When the reaction Rh(CH2CHCH2)(CO)2* → Rh(CH2CHCH)(CO)2* + H* on Rh(211) precovered with 11.2 H per nm² (1.07 nm² cell) is calculated with r2SCAN+rVV10//rev-vdW-DF2 (remark: the same calculation in rev-vdW-DF2 missed its lab check on clean surfaces' barriers; the layer rearranges into a higher form than its reference, and a lower one may exist; the slab's lower magnetic state isn't used; it binds differently on the clean surface), the energy of the transition state less that on the clean surface, both relative to the gas is 1.17 eV.

When an In atom (bonded to 5 O; 3.52 Å from the defect) at an O vacancy holding one H (charge -1; as H on metal; the missing O was bonded to 3 In; nearest metals In at 1.8 Å, In at 2.0 Å, In at 3.0 Å, In at 3.5 Å and Zn at 3.5 Å) in amorphous In-Zn mixed oxide with a molar In-to-Zn ratio of 2:1 is calculated with r²SCAN (remark: not checked against measurements; a learned potential made the glass; it may ionize in a larger cell; metals trap two of the electrons, and in HSE06 such forms are almost never as stable as charge +1; includes a lasting rearrangement of the glass; without the cell's charged background, about 0.2 eV higher per unit of positive charge; with the core hole its sign may differ), the initial-state In 1s binding-energy shift (relative to its element's mean in the defect-free film) is 0.32 eV and the initial-state In 1s binding-energy shift (relative to the same atom without the defect) is 0.12 eV.

When a Nb(Si) center in zinc-blende SiGe (an ordered alloy, charge 0, spin 1/2, about D2d symmetry, nucleus: Nb with 4 Ge at 2.54 Å, part of the defect and with the most spin) is calculated with HSE06 (remark: not checked against measurements), the quadrupole coupling eQVzz/h of ⁹³Nb is -49.8 MHz and the field-gradient asymmetry η is 0.00.

We ran G0W0@ωB97X-D3(BJ)//ωB97X-D3(BJ) on gaseous Rh(Me-amd) (name: (N,N'-dimethylacetamidinato)rhodium) (remark: not checked against measurements; a ground state's spin is unsure) and found that its binding energy of occupied level 1 (counted from the highest, with levels of like energy grouped) is 6.5 eV, its binding energy of occupied level 2 (counted from the highest, with levels of like energy grouped) is 6.6 eV, its binding energy of occupied level 3 (counted from the highest, with levels of like energy grouped) is 6.9 eV, its binding energy of occupied level 4 (counted from the highest, with levels of like energy grouped) is 7.8 eV, its binding energy of occupied level 5 (counted from the highest, with levels of like energy grouped) is 8.1 eV and its binding energy of occupied level 6 (counted from the highest, with levels of like energy grouped) is 8.5 eV.

We ran r²SCAN on the Ba(Hf)-Li(i) associate in monoclinic HfO2 (in its lowest form at each charge) (remark: not checked against measurements) and found that its relaxation volume (charge -1, Fermi level at the valence band top) is 26.7 Å³, its relaxation volume (charge -1, Fermi level at the conduction band bottom) is 25.8 Å³, its slope of the formation energy with tensile biaxial strain in the (001) plane (charge -1, Fermi level at the valence band top) is -393 meV/% and its slope of the formation energy with tensile strain under uniaxial stress along [100] (charge -1, Fermi level at the valence band top) is -188 meV/%.

We ran RPBE ΔSCF on r2SCAN+rVV10 geometries on a Cl atom (bonded to Mo; Cl-Mo 2.26 Å; one of 2 alike) of intact adsorbed MoCl5 on Ir(111) slab with a p(2×2) array of O adatoms in threefold fcc positions (¼ monolayer) (coverage 0.98 per nm²) (remark: not checked against measurements; may be in another magnetic state; at best metastable, as a reacted form is lower; a bond of the surface opens) and found that its core-level Cl 2p3/2 binding-energy shift (relative to Cl bonded to H in gaseous HCl, after adding the adsorbate-free surface's work function) is -4.44 eV.

We ran rev-vdW-DF2 on the band of the Si-H stretch of SiH bonded to four Mo (one mode per cell) at the reacting site after the step SiH2* → SiH* + H* (earlier: SiH4 dissociates at its bond to H, then the fragment gives H to the face) on bare Mo(110) surface (1.1 nm² cell) (remark: such values missed their lab check in r2SCAN+rVV10; the product may have lower forms) and found that its harmonic wavenumber is 2086 cm-1.

When gaseous Cr(C6H6) (name: (benzene)chromium) is calculated with r2SCAN-D4//ωB97X-D3(BJ), the electronic energy of the quintet relative to the septet is 0.47 eV.